DFT results

fluorite-type CoSi2 [Fm-3m], -3% uniaxial strain along [001], other dimensions held by PET-OMat-S (machine-learned potential) => E(ε) − E(0) 11.40 meV/atom, uniaxial tensile stress (negative in compression) -9.613 GPa
AlBN2 [R3m], +1.6% biaxial strain in the (0001) plane by optB88-vdW => E(ε) − E(0) 7.120 meV/atom, mean in-plane stress σ_∥ (positive = tensile) 8.300 GPa